Si(100)-(2×1) with H-Si-Si-H dimers versus OH-terminated amorphous SiO₂ (4.1 groups/nm²), initial uptake of bis(tert-butylimido)bis(dimethylamido)molybdenum with no inhibitor, precursor at 10 Pa by transition-state theory on rev-vdW-DF2//r²SCAN+rVV10 (no better than guessing on published processes) (remark: this method missed its lab check on sticking probabilities; first steps on ideal surfaces, not a film's selectivity; one patch of a glass that a learned potential made; the limits are for a further step that takes 1 s or no time; the slab has a lower form; this approach missed its lab check on selectivity; uptake on H-terminated Si may be too high; uptake on SiO2 may be too high) → log10(uptake rate on H-terminated Si / uptake rate on SiO₂) at 150 °C (lower bound) -5.8, upper bound on log₁₀[r_uptake(H-terminated Si)/r_uptake(SiO₂)] at T = 150 °C -4.7